Simulation summary

Q: What does DFT (PBEsol) give for trigonal CaBiAsO₆ [P312]?
A: The incompressibility is 102 GPa.